PBEsol gives the (110) surface of HfTiNbSn in P4mm (4.9 Å film) an E_surf of 1.7 J m⁻².
HSE06 predicts that the (100) ordered Cd0.25Hg0.5Zn0.25S surface in #121 (d_slab = 5.7 Å) has an E_surf of 0.7 J m⁻².
PBEsol predicts that the (10-10) surface of ZrCuAl in P-62m (17.0 Å film) has an E_surf of 2.2 J m⁻².
PBEsol gives the (110) surface of Al2GeTe in I-42d (14.8 Å film) an E_surf of 0.7 J m⁻².
HSE06 gives the (10-10) surface of Au3Cu2Zn3 in P-62m (6.0 Å film) (remark: doubtful: it includes the strain energy of another functional's geometry) an E_surf of 1.0 J m⁻².
PET-OMat-S (machine-learned potential) predicts that the (110) Cu2PdY3 surface in #123 (d_slab = 9.7 Å) has an E_surf of 0.9 J m⁻².
PBEsol+D3(BJ) gives a (110)-oriented surface of strontium peroxide (SrO2) in #71 (d_slab = 9.1 Å) (remark: doubtful: it includes the strain energy of another functional's geometry) an E_surf of 0.7 J m⁻².
AM05 gives the (010) surface of Y6N5F in C2/m (15.5 Å film) (remark: doubtful: it includes the strain energy of another functional's geometry) an E_surf of 2.8 J m⁻².
HSEsol gives the (100) Ag2RhZr surface in #139 (d_slab = 5.7 Å) (remark: doubtful: it includes the strain energy of another functional's geometry) an E_surf of 2.0 J m⁻².
PET-OMAD-S (machine-learned potential) predicts that the (100) ordered In0.2Ga0.8As0.8Sb0.2 surface in #44 (d_slab = 8.3 Å) has an E_surf of 0.6 J m⁻².
PET-OMat-S (machine-learned potential) gives the (010) FLuO3Se surface in #11 (d_slab = 13.8 Å) an E_surf of 0.4 J m⁻².
vdW-DF2 predicts that the (100) Fe2MnPt8 surface in #12 (d_slab = 13.3 Å) (remark: doubtful: it includes the strain energy of another functional's geometry) has an E_surf of 1.4 J m⁻².
r²SCAN+rVV10 gives the (10-10) surface of LaScCu4 in P6/mmm (11.0 Å film) an E_surf of 1.7 J m⁻².
WC gives the (010) AgInSeTe surface in #9 (d_slab = 13.3 Å) (remark: doubtful: it includes the strain energy of another functional's geometry) an E_surf of 0.3 J m⁻².
PBEsol predicts that the (010) surface of PtAuAg2 in C2/m (7.1 Å film) has an E_surf of 1.4 J m⁻².
r2SCAN gives the (100) AgCd2GaO4 surface in #121 (d_slab = 5.1 Å) an E_surf of 1.2 J m⁻².
HSE06 gives the (110) Ag3Au surface in #63 (d_slab = 9.9 Å) (remark: doubtful: it includes the strain energy of another functional's geometry) an E_surf of 1.0 J m⁻².
HSE06 predicts that the (0001) CrMgO3 surface in #148 (d_slab = 9.1 Å) (remark: doubtful: it includes the strain energy of another functional's geometry) has an E_surf of 0.5 J m⁻².
r2SCAN predicts that the (10-10) Al3Ru6TaTi2 surface in #164 (d_slab = 11.1 Å) has an E_surf of 2.8 J m⁻².
PBEsol predicts that the (010) surface of InBiTe in Pnma (4.4 Å film) has an E_surf of 0.3 J m⁻².
HSE06 predicts that the (010) BrCs2I3Pb surface in #71 (d_slab = 9.3 Å) has an E_surf of 0.1 J m⁻².
PBEsol gives the (10-11) N2SeZr2 surface in #194 (d_slab = 12.2 Å) an E_surf of 1.8 J m⁻².
HSE06 gives the (100) GeO4Ti surface in #119 (d_slab = 7.4 Å) an E_surf of 0.8 J m⁻².
r2SCAN predicts that the (100) surface of BaAuIn2Ge in I4mm (4.7 Å film) has an E_surf of 0.7 J m⁻².
PET-OMAD-S+D3(BJ) (machine-learned potential) predicts that the (11-20) ordered In0.6Ga0.4P0.4Sb0.6 surface in #160 (d_slab = 4.3 Å) has an E_surf of 0.6 J m⁻².
PET-MAD-S 1.6 (machine-learned potential) gives the (001) AsGeY2 surface in #63 (d_slab = 7.9 Å) an E_surf of 1.2 J m⁻².
HSE06 gives a (10-10)-oriented surface of magnesium nitride (Mg3N2) in #194 (d_slab = 9.0 Å) an E_surf of 1.4 J m⁻².
r²SCAN+SOC gives the (10-10) AuZn5 surface in #189 (d_slab = 4.1 Å) (remark: doubtful: it includes the strain energy of another functional's geometry) an E_surf of 1.0 J m⁻².
BEEF-vdW gives the (100) Pd3Te2 surface in #63 (d_slab = 7.8 Å) (remark: doubtful: it includes the strain energy of another functional's geometry) an E_surf of 0.6 J m⁻².
PET-OMat-S (machine-learned potential) gives the (100) Br7Mn2Rb3 surface in #139 (d_slab = 7.9 Å) (remark: not the ground state) an E_surf of 0.1 J m⁻².
r2SCAN gives the (110) NbPt2 surface in #71 (d_slab = 11.4 Å) an E_surf of 2.0 J m⁻².
r²SCAN+SOC predicts that the (100) Mg3Rh2Zn4 surface in #12 (d_slab = 8.3 Å) (remark: doubtful: it includes the strain energy of another functional's geometry) has an E_surf of 1.5 J m⁻².